Simulation summary

| Crystal | Space group | System | Theory | Remark | Result |
|---|---|---|---|---|---|
| Co2 Li1 Si1 | Fm-3m | - | r2SCAN | - | heat of formation -0.3 eV per atom |
| CoPt2 | I4/mmm | - | PET-OMat-S (machine-learned potential) | - | heat of formation -0.1 eV per atom |
| alpha-VIr | Cmmm | - | vdW-DF-cx | - | computed E_g 0.0 eV |
| Cr1 Ga4 Ti4 W1 | P4/m | - | LDA | - | DOS near E_F (about ±0.4 eV) 0.685 states/eV per atom; spin polarisation of the electronic states near the Fermi level -18.68 %; maximum local spin moment 2.470 μ_B |
| Ni4 Sn1 U1 | F-43m | - | PET-OMat-S (machine-learned potential) | - | heat of formation -0.2 eV per atom |
| ordered AlSb0.5As0.5 | P-6m2 | 1 + 1 superlattice | OFR2 | - | DOS near E_F (about ±0.4 eV) 0.345 states/eV per atom |
| ordered Si0.5Ge0.5 | P21 | 4 + 4 superlattice | HSEsol | - | median optical transition energy 3.158 eV |
| Ag1 Hf4 Hg1 N2 | P-6m2 | 1 + 1 superlattice | PET-OMAD-S (machine-learned potential) | - | average volume per atom 16 A^3/atom |
| Hf1 Lu1 Mn1 Ni2 | Pmmn | 2 + 2 superlattice | r2SCAN | - | magnetization M 0.7 μB/atom |
| MgZrCo4 | F-43m | - | r2SCAN | doubtful | heat of formation -0.2 eV per atom |
| Ge2SeTe | Pm | - | rev-vdW-DF2 | - | strong-absorption onset (α = 10 μm⁻¹) 0.882 eV; R(589 nm) 52.76 %; n at 589 nm 5.141; k at 589 nm 2.413; n at 193 nm 0.965; k at 193 nm 1.916 |
| ZrNbMo2SiGe | P21 | 2 + 2 superlattice | HSE06 | - | heat of formation -0.6 eV per atom |